First-principles data

Task: estimate the DFT-PBEsol result for GaAs (gallium arsenide) [F-43m] ([211] tensile deformation with full transverse and shear relaxation) (remark: the same calculation in r2SCAN missed its lab check).
Answer: ideal tensile strength (first maximum of the true stress) 13.0 GPa

Task: estimate the DFT-PBEsol result for Ge (germanium) [Fd-3m] (uniaxial tension along [100] superimposed on a constant hydrostatic tensile stress of 2 GPa, other stress components relaxed, stress and strain relative to the hydrostatic state) (remark: not checked against measurements).
Answer: ideal tensile strength (first maximum of the true stress) 14.1 GPa and ε_eng at peak tensile stress 25 %

Q: What does DFT-r2SCAN give for the Σ7 (321)[-111] symmetric tilt grain boundary in bcc Mo (elongated perpendicular to the interface at 0 K, in-plane lattice constrained, 30-site bicrystal, least width 2.7 Å, interfaces separated by 13 Å, 450 eV cutoff) (remark: not checked against measurements; usually a few % past an instability)?
A: The theoretical strength σ_th (maximum normal stress in tension) is 24.6 GPa.

Task: estimate the DFT-r2SCAN result for GaN (gallium nitride) [P63mc] (wurtzite, uniaxial tension along [0001], all other stress components relaxed) (remark: this method missed its lab check).
Answer: ideal tensile strength (first maximum of the true stress) 34.6 GPa and σ_ideal/E 0.096

Q: What does DFT-r2SCAN give for an ordered substitutional alloy with Sc occupying 1/8 of the Al sites in AlN (aluminum nitride) [P63mc] (wurtzite-type, uncharged Al7ScN8 cell in space group P3m1, [0001] tensile loading with all other stresses relaxed to zero) (remark: not checked against measurements; earlier instabilities weren't tested)?
A: The ideal tensile strength (first maximum of the true stress) is 36.4 GPa, the ε_eng at peak tensile stress is 15.6 % and the Δσ_ideal/σ_ideal(pure host) is -14.7 %.

Q: What does RPBE give for Au (gold) [Fm-3m] ([111] tensile deformation with full transverse and shear relaxation) (remark: the same calculation in r2SCAN missed its lab check; in r2SCAN an instability sets in before the peak)?
A: The ideal tensile strength (first maximum of the true stress) is 5.83 GPa.

Q: What does DFT-r2SCAN give for Pb in place of Cu at a Σ5 symmetric tilt grain boundary in FCC Cu (boundary plane (310), tilt axis [001]) (0 K tensile test normal to the grain boundary with no lateral cell relaxation, one Pb atom for every 0.20 nm² of boundary, 40-site bicrystal model measuring 3.6 Å in its narrowest direction with a boundary every 12 Å) (remark: not checked against measurements; usually a few % past an instability)?
A: The theoretical strength σ_th (maximum normal stress in tension) is 11.0 GPa.

Task: estimate the DFT-r2SCAN result for a perfect crystal of fcc Ir (pulled normal to (113) at 0 K with the lateral lattice held and no shear, in its smallest cell, which allows no slip) (remark: not checked against measurements).
Answer: theoretical strength σ_th (maximum normal stress in tension) 51.9 GPa

Task: estimate the DFT-PBEsol result for Ga2O3 [C2/m] (β-gallia-type structure, axes b < c < a, β = 104°, in tension along [10-1], other stresses relaxed) (remark: the same calculation in r2SCAN missed its lab check; in r2SCAN an instability sets in before the peak).
Answer: ideal tensile strength (first maximum of the true stress) 14.3 GPa

Task: estimate the HSE06 on r2SCAN geometries result for Al2O3 [R-3c] (corundum-type structure, in tension along [2-1-13], other stresses relaxed) (remark: the same calculation in r2SCAN missed its lab check).
Answer: ideal tensile strength (ITS) estimate at the critical strain from r2SCAN 26.1 GPa

Q: What does DFT-r2SCAN give for an ordered substitutional alloy with Sn occupying 1/16 of the Si sites in Si (silicon) [Fd-3m] (Si15Sn (F-43m), uncharged cell, stretched in the [111] direction with all other strains free to relax) (remark: not checked against measurements; earlier instabilities weren't tested)?
A: The ideal tensile strength (first maximum of the true stress) is 19.1 GPa, the ε_eng at peak tensile stress is 17.5 % and the Δσ_ideal/σ_ideal(pure host) is -10.5 %.

Task: estimate the RPBE result for MoSi2 (molybdenum disilicide) [I4/mmm] (C11b-type, stress-relaxed [001] tensile test, constant hydrostatic P = 4 GPa, stress and strain referenced to the unstretched crystal at P) (remark: not checked against measurements; in r2SCAN an instability sets in before the peak).
Answer: ideal tensile strength (first maximum of the true stress) 36.8 GPa and ε_eng at peak tensile stress 20 %